First-principles data

Hf4NbRh3 [Pmmm, No. 47]
functional: r2SCAN
optical dielectric constant (real part, 633 nm): -5.0
ε2 at 633 nm: 20

PtRh2Zn3 [P-3m1, No. 164]
functional: r2SCAN
B0: 199 GPa

CoHf2Rh [P4/mmm, No. 123]
functional: r2SCAN
Co spin moment magnitude (with SOC): 1.60 μ_B
Rh spin moment magnitude (with SOC): 0.21 μ_B
total spin magnetic moment with spin-orbit coupling: 1.49 μB per formula unit

Al2CaN4Si [Pmn21, No. 31]
functional: r2SCAN
magnitude of CQ(Al): 4.85 MHz
highest ν_NQR(Al): 1.28 MHz
electric field gradient Vzz at Si: -1.41 ×10²¹ V/m²
EFG asymmetry parameter η at the Si site: 0.61

Mg2In3Sn [Fmmm]
functional: r2SCAN
resistivity–mean free path product along the worst axis: 17.1 ×10⁻¹⁶ Ω m²

MgS8Ti4 [C2/m, No. 12]
functional: r2SCAN
44 component of the elastic stiffness tensor in Voigt notation: 23.5 GPa
55 component of the elastic stiffness tensor in Voigt notation: 23.1 GPa
66 component of the elastic stiffness tensor in Voigt notation: 58.0 GPa
15 component of the elastic stiffness tensor in Voigt notation: 2.0 GPa
25 component of the elastic stiffness tensor in Voigt notation: -3.4 GPa
35 component of the elastic stiffness tensor in Voigt notation: 0.8 GPa

SrCa4Sn15 [P4/mmm]
functional: r2SCAN
unscreened intraband plasma energy: 4.80 eV
minimum principal-axis bare plasma energy ħω_p,min: 4.73 eV
lowest plasmon excitation energy: 13.19 eV
negative of the ratio of the real to the imaginary part of the permittivity at 633 nm: 1.6
absorptance averaged over the solar spectrum in the opaque limit: 17 %
visible transmittance T_vis at a film thickness of 10 nm: 18 %

P2Ra3S8 [P-3m1, No. 164]
functional: HSE06
theoretical bandgap energy: 3.12 eV